## IrAl in Pm3̄m, #221, Sᵢ, energetically preferred site, S with 2 Al and 3 Ir neighbors
r²SCAN results
remark: the real crystal is probably full of vacancies, unlike this ideal one
Bader charge of S: -1.15 e
Bader volume of S: 14.2 Å³